Computed values

Hf$_{2}$Ni$_{3}$CuAl$_{2}$ (P3m1), 3 GPa / OFR2 / density of states within about 0.2 eV of the Fermi level 0.399 states/eV per atom